Computed values

With GGA-PBEsol, we obtain for the zirconium vanadium carbide ZrV$_{2}$C (space group No. 63) (+1.2% biaxial strain parallel to (010)) a density of states within about 0.2 eV of the Fermi level of 0.757 states/eV per atom, an energy relative to the unstrained cell of 4.576 meV/atom and a mean in-plane stress, positive in tension of 4.905 GPa. With MS2, we obtain for intermetallic VW$_{3}$ (space group No. 71) a density of states within about 0.2 eV of the Fermi level of 0.397 states/eV per atom and a mean Fermi velocity of 7.090 10⁵ m/s.